ZrMoN2 (P-3m1) by DFT-LDA -> lowest q = 0 optical phonon frequency ν_opt (minus sign if imaginary) 182.1 cm^-1
B2AsSb (P3m1), -2.4% biaxial strain in the (0001) plane by PET-OMAD-S (machine-learned potential) -> lowest q = 0 optical phonon frequency ν_opt (minus sign if imaginary) 100.5 cm^-1
Ag2NiSn (Pm) by PET-OMat-S (machine-learned potential) -> lowest q = 0 optical phonon frequency ν_opt (minus sign if imaginary) 43.35 cm^-1
GeHf2N4 (Pm) by PET-OMat-S (machine-learned potential) -> lowest q = 0 optical phonon frequency ν_opt (minus sign if imaginary) -123.6 cm^-1